[HSE06] Ca3Ta2O8 (I41/a): heat of formation = -3.13 eV per atom
[r²SCAN] GdAl2 (Fd-3m): heat of formation = -0.57 eV per atom
[HSE06] Sc3Ga5O12 (Ia-3d): heat of formation = -2.57 eV per atom
[r²SCAN] Na2HgSiTe4 (I-4): heat of formation = -0.53 eV per atom
[HSE06] Ca2NdTaO6 (P21): heat of formation = -3.25 eV per atom
[r2SCAN+rVV10] TlBSe3 (Cc): heat of formation = -0.29 eV per atom
[r2SCAN+U] cubic SrTiO3 (Pm-3m): heat of formation = -3.46 eV per atom; vs observed: formation enthalpy -400.9 kcal/mol (298 K)
[r²SCAN] La7Rh5 (C2/m): heat of formation = -0.70 eV per atom
[r²SCAN] Ti2Ge (I4/mcm): heat of formation = -0.61 eV per atom
[r2SCAN+D4] Bi2O2BrCl (P4/nmm): heat of formation = -1.38 eV per atom
[r2SCAN+D4] Bi(N3)3 (P-1): heat of formation = 0.54 eV per atom
[r2SCAN+rVV10] AuTe2I (Pmma): heat of formation = -0.12 eV per atom